[PET-OMat-S (machine-learned potential)] ordered ScTa₀.₅Nb₀.₅N₂ (#187): softest optical mode frequency at q = 0 (negative if unstable) = 118.8 cm-1